DFT results

Formula	System	Method	Remark	Result
amorphous Si75Al13Y12 oxynitride with 37% N	-	r2SCAN+rVV10	a learned potential made the glass	density 3.127 g/cm³; Young's modulus 138.920 GPa; mean coordination of the cations 4.289; mean bond length 1.818 Å; formation energy -2.327 eV/atom
amorphous Te0.55As0.39Ge0.06	-	r2SCAN+rVV10	a learned potential made the glass	density 5.34 g/cm³
Hf0.64Si0.2Zr0.16O1.66N0.23 glass	-	r2SCAN+rVV10	a learned potential made the glass	harmonic heat capacity (100 K) 0.129 J/(g K); harmonic heat capacity (150 K) 0.194 J/(g K); harmonic heat capacity (200 K) 0.246 J/(g K); harmonic heat capacity (250 K) 0.286 J/(g K); harmonic heat capacity (300 K) 0.316 J/(g K); harmonic heat capacity (400 K) 0.357 J/(g K)
amorphous Al79P21 oxide	-	r2SCAN+rVV10	a learned potential made the glass; this method failed its lab check; its conductivities tend to be low	Allen-Feldman thermal conductivity (100 K) 0.474 W/(m K); Allen-Feldman thermal conductivity (150 K) 0.714 W/(m K); Allen-Feldman thermal conductivity (200 K) 0.895 W/(m K); Allen-Feldman thermal conductivity (250 K) 1.03 W/(m K); Allen-Feldman thermal conductivity (400 K) 1.25 W/(m K); Allen-Feldman thermal conductivity (500 K) 1.33 W/(m K)
amorphous Se0.73Si0.16Te0.11	-	r2SCAN with HSE06's shift	a learned potential made the glass; this method failed a lab check: Tauc gap, between like materials	computed Tauc gap 1.383 eV
amorphous arsenic-selenium-sulfur (20 at.% As, 40 at.% Se and 40 at.% S)	-	r2SCAN+rVV10	a learned potential made the glass	mean Born charge (As) 1.66 e; mean Born charge (S) -0.54 e; mean Born charge (Se) -0.27 e
amorphous Ta0.53Zr0.47	-	r²SCAN	a learned potential made the glass; some cells are partly ordered	density 11.1 g/cm³
amorphous TeO2-Li2O-Nb2O5 (molar ratio 80:10:10)	-	r2SCAN+rVV10	a learned potential made the glass; this method failed its lab check; its conductivities tend to be low	Allen-Feldman thermal conductivity (100 K) 0.299 W/(m K); Allen-Feldman thermal conductivity (150 K) 0.390 W/(m K); Allen-Feldman thermal conductivity (200 K) 0.455 W/(m K); Allen-Feldman thermal conductivity (250 K) 0.502 W/(m K); Allen-Feldman thermal conductivity (400 K) 0.579 W/(m K); Allen-Feldman thermal conductivity (500 K) 0.603 W/(m K)
amorphous hafnium-silicon-oxygen (16.7 at.% Hf, 16.7 at.% Si and 66.7 at.% O)	substitutional Re on the Hf site, site-to-site average	HSE06	this method missed its lab check; a learned potential made the glass	vertical level above valence band (charge +3 to +2) 2.41 eV; vertical level below conduction band (charge +3 to +2) 3.53 eV; vertical level above valence band (charge +2 to +1) 3.53 eV; vertical level below conduction band (charge +2 to +1) 2.40 eV; vertical level above valence band (charge +1 to +2) 0.75 eV; vertical level below conduction band (charge +1 to +2) 5.19 eV
amorphous silicon-nitrogen-oxygen (36.4 at.% Si, 18.2 at.% N and 45.5 at.% O)	electrons trapped by the film itself	HSE06	this method missed its lab check in oxides; a learned potential made the glass; HSE06 spreads holes too much in silica	standard deviation over sites of the vertical level above valence band (charge -1 to 0) 1.35 eV; standard deviation over sites of the vertical level above valence band (charge -2 to -1) 0.71 eV
amorphous Si72H23N5 at 2.195 g/cm³	-	r2SCAN+rVV10	a learned potential made the glass; this method failed its lab check; its conductivities tend to be low	Allen-Feldman thermal conductivity (100 K) 0.361 W/(m K); Allen-Feldman thermal conductivity (150 K) 0.466 W/(m K); Allen-Feldman thermal conductivity (200 K) 0.528 W/(m K); Allen-Feldman thermal conductivity (250 K) 0.566 W/(m K); Allen-Feldman thermal conductivity (400 K) 0.619 W/(m K); Allen-Feldman thermal conductivity (500 K) 0.633 W/(m K)
amorphous Si62Y38 oxide	-	r2SCAN+rVV10	a learned potential made the glass	mean Born charge (O) -1.88 e; mean Born charge (Si) 3.24 e; mean Born charge (Y) 3.63 e
amorphous Ca0.68Ti0.2Mg0.12	-	r²SCAN	a learned potential made the glass; the alloy has partly unmixed; this method failed its lab check	total thermal conductivity (600 K) 14.3 W/(m K)
amorphous Ta0.5Ti0.3Nb0.2O2.35	-	r2SCAN+rVV10	a learned potential made the glass; this method failed its lab check; its conductivities tend to be low	Allen-Feldman thermal conductivity at 300 K 0.744 W/(m K); thermal diffusivity at 300 K 0.335 mm²/s
amorphous Si0.75Ti0.19Zn0.06O1.94	-	r²SCAN	a learned potential made the glass	static dielectric constant 5.485
amorphous hafnium zirconium yttrium oxynitride (Hf0.44Zr0.35Y0.21O1.676N0.146)	-	r2SCAN+rVV10	a learned potential made the glass	mean Born charge (Hf) 4.95 e; mean Born charge (N) -3.14 e; mean Born charge (O) -2.55 e; mean Born charge (Y) 3.98 e; mean Born charge (Zr) 4.93 e